Simulation summary

Q: What does r2SCAN meta-GGA give for La4PdZn in P4/mcc, No. 124?
A: The Zn 3d PDOS per atom integrated over occupied states is 9.9 and the mean energy of the filled zinc 3d states measured from the Fermi level is -7.24 eV.

Q: What does r2SCAN meta-GGA give for Ba2H4Pd in Pnma, No. 62?
A: The Ba 5p PDOS per atom integrated over occupied states is 6.0, the Ba 5p-band center vs. VBM (occupied states) is -13.28 eV, the Pd 4d PDOS per atom integrated over occupied states is 9.5, the Pd 4d-band center vs. VBM (occupied states) is -2.24 eV, the H 1s PDOS per atom integrated over occupied states is 1.5 and the H 1s-band center vs. VBM (occupied states) is -3.40 eV.

Q: What does r2SCAN meta-GGA give for Mg2P3Rh5 in Cmc21, No. 36?
A: The Rh 4d PDOS per atom integrated over occupied states is 8.3, the mean energy of the filled rhodium 4d states measured from the Fermi level is -3.11 eV, the P 3p PDOS per atom integrated over occupied states is 3.6 and the mean energy of the filled phosphorus 3p states measured from the Fermi level is -5.49 eV.

Q: What does r2SCAN+rVV10 give for Ba3S2Te in P-3m1, No. 164?
A: The Ba 5p PDOS per atom integrated over occupied states is 6.0, the Ba 5p-band center vs. VBM (occupied states) is -12.37 eV, the Te 5s PDOS per atom integrated over occupied states is 1.8, the Te 5s-band center vs. VBM (occupied states) is -9.13 eV, the Te 5p PDOS per atom integrated over occupied states is 5.4 and the Te 5p-band center vs. VBM (occupied states) is -0.84 eV.